## a-InGaZnO4 (cooling rate 3 K/ps), O atom (of a hydroxyl; neighbours Ga at 1.95 Å (which has 5 O), In at 2.14 Å (6 O); H at 0.982 Å; 0.98 Å from the defect) at interstitial H (charge +1; as a hydroxyl; nearest metals Ga at 2.3 Å, Ga at 2.7 Å, In at 2.8 Å, Zn at 2.9 Å and In at 3.0 Å), 1 eV broadening, energies calibrated against the measured ZnO peak
LAK with a full core hole on r2SCAN geometries results
remark: such values missed their lab check; a learned potential made the glass; includes a lasting rearrangement of the glass
O K-edge onset energy (σ = 0.25 Mb): 533.53 eV
O K-edge XAS centroid (528–548 eV): 539.66 eV
energy of the 1st of 2 peaks in the oxygen K-edge X-ray absorption spectrum: 535.8 eV
absorption peak position E_peak at the O K edge (peak 2 of 2): 538.4 eV

## non-crystalline In–Ga–Zn oxide with [In]:[Ga]:[Zn] = 2:2:1, O atom (of a hydroxyl; neighbours Ga at 1.86 Å (which has 4 O), Ga at 1.92 Å (6 O); H at 0.996 Å; 1.0 Å from the defect) at interstitial H (charge +1; as a hydroxyl; nearest metals Ga at 2.3 Å, Ga at 2.4 Å, Ga at 2.6 Å, Zn at 2.7 Å and In at 2.7 Å), 1 eV broadening, energies calibrated against the measured ZnO peak
r2SCAN with half a core hole results
remark: such values missed their lab check; a learned potential made the glass
O K-edge onset energy (σ = 0.25 Mb): 535.08 eV
O K-edge XAS centroid (528–548 eV): 540.73 eV
energy of the 1st of 2 peaks in the oxygen K-edge X-ray absorption spectrum: 537.0 eV
absorption peak position E_peak at the O K edge (peak 2 of 2): 541.2 eV

## non-crystalline In–Ga–Zn oxide with [In]:[Ga]:[Zn] = 1:3:2, O atom (neighbours Ga at 1.86 Å (which has 5 O), Ga at 1.87 Å (4 O), In at 2.18 Å (5 O)), defect-free, melt-quenched sample 3, broadened by 1 eV, energy scale aligned to the experimental peak of ZnO
r2SCAN with half a core hole results
remark: such values missed their lab check; a learned potential made the glass
O K-edge onset energy (σ = 0.25 Mb): 531.84 eV
O K-edge XAS centroid (528–548 eV): 539.01 eV
energy of the 1st of 4 peaks in the oxygen K-edge X-ray absorption spectrum: 535.8 eV
absorption peak position E_peak at the O K edge (peak 2 of 4): 538.4 eV
energy of the 3rd of 4 peaks in the O K-edge XAS spectrum: 541.5 eV
O K-edge XAS peak position (4th of 4 peaks): 546.7 eV

## non-crystalline In–Ga–Zn oxide with [In]:[Ga]:[Zn] = 10:1:1, O atom (neighbours Zn at 1.97 Å (which has 4 O), In at 2.09 Å (5 O), In at 2.20 Å (6 O), In at 2.20 Å (6 O)), defect-free, melt-quenched sample 2, broadened by 1 eV, energy scale aligned to the experimental peak of ZnO
r2SCAN with half a core hole results
remark: such values missed their lab check; a learned potential made the glass
O K-edge onset energy (σ = 0.25 Mb): 531.96 eV
O K-edge XAS centroid (528–548 eV): 538.64 eV
energy of the 1st of 2 peaks in the oxygen K-edge X-ray absorption spectrum: 534.1 eV
absorption peak position E_peak at the O K edge (peak 2 of 2): 539.2 eV

## amorphous ternary oxide containing indium and zinc in a mole ratio of 1 to 3, O atom (neighbours Zn at 1.91 Å (which has 4 O), Zn at 2.06 Å (5 O), Zn at 2.08 Å (4 O), In at 2.15 Å (5 O)), defect-free, melt-quenched sample 1, broadened by 1 eV, energy scale aligned to the experimental peak of ZnO
LAK with a full core hole on r2SCAN geometries results
remark: such values missed their lab check; a learned potential made the glass
O K-edge onset energy (σ = 0.25 Mb): 531.40 eV
O K-edge XAS centroid (528–548 eV): 538.51 eV
energy of the 1st of 3 peaks in the oxygen K-edge X-ray absorption spectrum: 533.8 eV
absorption peak position E_peak at the O K edge (peak 2 of 3): 538.0 eV
energy of the 3rd of 3 peaks in the O K-edge XAS spectrum: 541.1 eV

## amorphous In-Ga-Zn oxide (In:Ga:Zn = 4:1:1), O atom (neighbours Zn at 2.08 Å (which has 4 O), In at 2.09 Å (6 O), In at 2.11 Å (5 O), In at 2.21 Å (6 O)), defect-free, quenched sample 3, 1 eV broadening, energy scale calibrated to ZnO's measured peak
r2SCAN with half a core hole results
remark: such values missed their lab check; a learned potential made the glass
O K-edge onset energy (σ = 0.25 Mb): 531.88 eV
O K-edge XAS centroid (528–548 eV): 538.63 eV
energy of the 1st of 3 peaks in the oxygen K-edge X-ray absorption spectrum: 533.6 eV
absorption peak position E_peak at the O K edge (peak 2 of 3): 536.8 eV
energy of the 3rd of 3 peaks in the O K-edge XAS spectrum: 539.6 eV

## amorphous In-Ga-Zn oxide (In:Ga:Zn = 1:1:4), O atom (neighbours Zn at 1.90 Å (which has 3 O), Ga at 1.93 Å (5 O), In at 2.16 Å (4 O); 2.15 Å from the defect) at an O vacancy (charge +2; the missing O was bonded to 1 In and 3 Zn; nearest metals In at 1.6 Å, Zn at 2.5 Å, Zn at 2.5 Å, Zn at 2.7 Å and Ga at 3.0 Å), 1 eV broadening, energy scale calibrated to ZnO's measured peak
LAK with a full core hole on r2SCAN geometries results
remark: such values missed their lab check; a learned potential made the glass
O K-edge onset energy (σ = 0.25 Mb): 531.26 eV
O K-edge XAS centroid (528–548 eV): 538.51 eV
energy of the 1st of 5 peaks in the oxygen K-edge X-ray absorption spectrum: 532.6 eV
absorption peak position E_peak at the O K edge (peak 2 of 5): 536.2 eV
energy of the 3rd of 5 peaks in the O K-edge XAS spectrum: 538.3 eV
O K-edge XAS peak position (4th of 5 peaks): 541.4 eV

## amorphous In-Ga-Zn oxide (In:Ga:Zn = 3:1:1), O atom (neighbours Zn at 1.96 Å (which has 4 O), Zn at 2.06 Å (5 O), In at 2.08 Å (5 O), Zn at 2.14 Å (4 O)), defect-free, quenched sample 4, 1 eV broadening, energy scale calibrated to ZnO's measured peak
LAK with a full core hole on r2SCAN geometries results
remark: such values missed their lab check; a learned potential made the glass
O K-edge onset energy (σ = 0.25 Mb): 531.17 eV
O K-edge XAS centroid (528–548 eV): 538.44 eV
energy of the 1st of 4 peaks in the oxygen K-edge X-ray absorption spectrum: 534.1 eV
absorption peak position E_peak at the O K edge (peak 2 of 4): 537.0 eV
energy of the 3rd of 4 peaks in the O K-edge XAS spectrum: 540.8 eV
O K-edge XAS peak position (4th of 4 peaks): 544.8 eV

## amorphous In-Ga oxide (In:Ga = 1:1), O atom (neighbours Ga at 1.82 Å (which has 4 O), Ga at 1.90 Å (4 O), In at 2.25 Å (5 O), In at 2.56 Å (7 O); 2.57 Å from the defect) at an O vacancy (charge +2; the missing O was bonded to 2 In and 1 Ga; nearest metals Ga at 2.5 Å, In at 2.5 Å, In at 2.6 Å, Ga at 2.7 Å and In at 3.4 Å), 1 eV broadening, energy scale calibrated to ZnO's measured peak
LAK with a full core hole on r2SCAN geometries results
remark: such values missed their lab check; a learned potential made the glass
O K-edge onset energy (σ = 0.25 Mb): 532.36 eV
O K-edge XAS centroid (528–548 eV): 538.50 eV
energy of the 1st of 4 peaks in the oxygen K-edge X-ray absorption spectrum: 534.1 eV
absorption peak position E_peak at the O K edge (peak 2 of 4): 536.9 eV
energy of the 3rd of 4 peaks in the O K-edge XAS spectrum: 541.2 eV
O K-edge XAS peak position (4th of 4 peaks): 544.5 eV

## amorphous In2O3, O atom (neighbours In at 2.10 Å (which has 6 O), In at 2.12 Å (6 O), In at 2.17 Å (6 O), In at 2.21 Å (5 O)), defect-free, quenched sample 1, 1 eV broadening, energy scale calibrated to ZnO's measured peak
LAK with a full core hole on r2SCAN geometries results
remark: such values missed their lab check; a learned potential made the glass
O K-edge onset energy (σ = 0.25 Mb): 531.94 eV
O K-edge XAS centroid (528–548 eV): 538.35 eV
energy of the 1st of 2 peaks in the oxygen K-edge X-ray absorption spectrum: 533.7 eV
absorption peak position E_peak at the O K edge (peak 2 of 2): 539.4 eV

## amorphous Ga2O3, O atom (neighbours Ga at 1.86 Å (which has 5 O), Ga at 1.90 Å (5 O), Ga at 1.91 Å (4 O)), defect-free, melt-quenched sample 1, broadened by 1 eV, energy scale aligned to the experimental peak of ZnO
r2SCAN with half a core hole results
remark: such values missed their lab check; a learned potential made the glass
O K-edge onset energy (σ = 0.25 Mb): 533.02 eV
O K-edge XAS centroid (528–548 eV): 539.70 eV
energy of the 1st of 3 peaks in the oxygen K-edge X-ray absorption spectrum: 534.8 eV
absorption peak position E_peak at the O K edge (peak 2 of 3): 537.9 eV
energy of the 3rd of 3 peaks in the O K-edge XAS spectrum: 542.6 eV

## amorphous ternary oxide containing indium and zinc in a mole ratio of 1 to 1, O atom (neighbours Zn at 1.92 Å (which has 4 O), In at 2.18 Å (6 O), In at 2.23 Å (5 O), In at 2.38 Å (3 O); 3.76 Å from the defect) at an O vacancy (charge 0; the missing O was bonded to 2 In and 1 Zn; nearest metals In at 1.7 Å, Zn at 2.0 Å, In at 2.2 Å, In at 3.1 Å and Zn at 3.8 Å), 1 eV broadening, energies calibrated against the measured ZnO peak
r2SCAN with half a core hole results
remark: such values missed their lab check; a learned potential made the glass
O K-edge onset energy (σ = 0.25 Mb): 531.33 eV
O K-edge XAS centroid (528–548 eV): 538.11 eV
energy of the 1st of 4 peaks in the oxygen K-edge X-ray absorption spectrum: 533.2 eV
absorption peak position E_peak at the O K edge (peak 2 of 4): 535.2 eV
energy of the 3rd of 4 peaks in the O K-edge XAS spectrum: 537.0 eV
O K-edge XAS peak position (4th of 4 peaks): 540.9 eV

## non-crystalline In–Ga–Zn oxide with [In]:[Ga]:[Zn] = 2:1:1, O atom (of a hydroxyl; neighbours Zn at 2.01 Å (which has 4 O), In at 2.22 Å (6 O), In at 2.37 Å (7 O); H at 0.967 Å; 0.97 Å from the defect) at interstitial H (charge +1; as a hydroxyl; nearest metals Zn at 2.3 Å, In at 2.6 Å, In at 2.7 Å, In at 2.9 Å and In at 2.9 Å), 1 eV broadening, energies calibrated against the measured ZnO peak
r2SCAN with half a core hole results
remark: such values missed their lab check; a learned potential made the glass
O K-edge onset energy (σ = 0.25 Mb): 533.84 eV
O K-edge XAS centroid (528–548 eV): 540.07 eV
energy of the 1st of 5 peaks in the oxygen K-edge X-ray absorption spectrum: 535.7 eV
absorption peak position E_peak at the O K edge (peak 2 of 5): 537.0 eV
energy of the 3rd of 5 peaks in the O K-edge XAS spectrum: 539.9 eV
O K-edge XAS peak position (4th of 5 peaks): 541.7 eV

## amorphous In-Ga-Zn oxide (In:Ga:Zn = 5:1:3), O atom (of a hydroxyl; neighbours In at 2.18 Å (which has 6 O), In at 2.20 Å (5 O), Zn at 2.33 Å (5 O); H at 0.983 Å; 0.98 Å from the defect) at interstitial H (charge +1; as a hydroxyl; nearest metals In at 2.5 Å, In at 2.7 Å, Zn at 2.8 Å, In at 2.9 Å and In at 3.0 Å), 1 eV broadening, energy scale calibrated to ZnO's measured peak
LAK with a full core hole on r2SCAN geometries results
remark: such values missed their lab check; a learned potential made the glass
O K-edge onset energy (σ = 0.25 Mb): 533.34 eV
O K-edge XAS centroid (528–548 eV): 539.12 eV
energy of the 1st of 2 peaks in the oxygen K-edge X-ray absorption spectrum: 535.6 eV
absorption peak position E_peak at the O K edge (peak 2 of 2): 540.0 eV

## amorphous In-Ga-Zn oxide (In:Ga:Zn = 1:3:6), O atom (neighbours Ga at 1.85 Å (which has 4 O), Ga at 1.96 Å (4 O), Zn at 2.05 Å (4 O), Zn at 2.13 Å (5 O)), defect-free, quenched sample 1, 1 eV broadening, energy scale calibrated to ZnO's measured peak
r2SCAN with a full core hole results
remark: such values missed their lab check; a learned potential made the glass
O K-edge onset energy (σ = 0.25 Mb): 532.83 eV
O K-edge XAS centroid (528–548 eV): 538.60 eV
energy of the 1st of 2 peaks in the oxygen K-edge X-ray absorption spectrum: 535.3 eV
absorption peak position E_peak at the O K edge (peak 2 of 2): 543.5 eV

## amorphous ternary oxide containing indium and gallium in a mole ratio of 3 to 1, O atom (neighbours Ga at 1.82 Å (which has 4 O), In at 2.13 Å (6 O), In at 2.28 Å (6 O)), defect-free, melt-quenched sample 3, broadened by 1 eV, energy scale aligned to the experimental peak of ZnO
r2SCAN with half a core hole results
remark: such values missed their lab check; a learned potential made the glass
O K-edge onset energy (σ = 0.25 Mb): 531.85 eV
O K-edge XAS centroid (528–548 eV): 538.68 eV
energy of the 1st of 2 peaks in the oxygen K-edge X-ray absorption spectrum: 533.9 eV
absorption peak position E_peak at the O K edge (peak 2 of 2): 538.1 eV

## non-crystalline In–Ga–Zn oxide with [In]:[Ga]:[Zn] = 4:2:3, O atom (neighbours Zn at 1.91 Å (which has 4 O), Zn at 2.04 Å (5 O), In at 2.12 Å (6 O)), quenched configuration 4, free of defects, after an energy-lowering rearrangement, broadening width 1 eV, measured ZnO peak used as the energy calibration standard
r2SCAN with a full core hole results
remark: such values missed their lab check; a learned potential made the glass
O K-edge onset energy (σ = 0.25 Mb): 531.29 eV
O K-edge XAS centroid (528–548 eV): 538.50 eV
energy of the 1st of 2 peaks in the oxygen K-edge X-ray absorption spectrum: 533.8 eV
absorption peak position E_peak at the O K edge (peak 2 of 2): 540.3 eV

## non-crystalline In–Ga–Zn oxide with [In]:[Ga]:[Zn] = 1:1:2, O atom (of a hydroxyl; neighbours Ga at 1.91 Å (which has 4 O), Zn at 2.00 Å (4 O); H at 0.968 Å; 0.97 Å from the defect) at interstitial H (charge +1; as a hydroxyl; nearest metals Ga at 2.4 Å, Zn at 2.5 Å, Ga at 3.2 Å, In at 3.3 Å and In at 3.6 Å), 1 eV broadening, energies calibrated against the measured ZnO peak
r2SCAN with half a core hole results
remark: such values missed their lab check; a learned potential made the glass
O K-edge onset energy (σ = 0.25 Mb): 534.55 eV
O K-edge XAS centroid (528–548 eV): 540.04 eV
energy of the absorption maximum in the single-peaked O K-edge spectrum: 537.8 eV

## non-crystalline In–Ga–Zn oxide with [In]:[Ga]:[Zn] = 3:1:2, O atom (neighbours In at 2.08 Å (which has 5 O), In at 2.10 Å (5 O), In at 2.16 Å (5 O)), defect-free, melt-quenched sample 1, broadened by 1 eV, energy scale aligned to the experimental peak of ZnO
r2SCAN with a full core hole results
remark: such values missed their lab check; a learned potential made the glass
O K-edge onset energy (σ = 0.25 Mb): 530.92 eV
O K-edge XAS centroid (528–548 eV): 538.36 eV
energy of the 1st of 2 peaks in the oxygen K-edge X-ray absorption spectrum: 532.5 eV
absorption peak position E_peak at the O K edge (peak 2 of 2): 540.8 eV